{"compound": "Cu4AgDy", "space_group": "F-43m", "system": "biaxial ε_∥ = -2%, (111) plane", "method": "PET-OMat-S (machine-learned potential)", "energy relative to the unstrained cell [meV/atom]": 5.739, "mean in-plane stress, positive in tension [GPa]": -3.188}
{"compound": "B2Al2NP3", "space_group": "P3m1", "system": "uniaxially strained by -1% along [11-20]", "method": "PET-OMat-S (machine-learned potential)", "energy relative to the unstrained cell [meV/atom]": 0.904, "uniaxial stress, positive in tension [GPa]": -2.133}
{"compound": "L10 FeNi", "system": "+2.25% shear deformation between [001] and [110]", "method": "EAM (force field)", "energy relative to the unstrained cell [meV/atom]": 5.398, "shear stress [GPa]": 7.431}
{"compound": "InAlCu4S6", "space_group": "Cm", "system": "uniaxially strained by +2% along [001]", "method": "CHGNet 0.3.0 (machine-learned potential)", "energy relative to the unstrained cell [meV/atom]": 0.943, "uniaxial stress, positive in tension [GPa]": 0.786}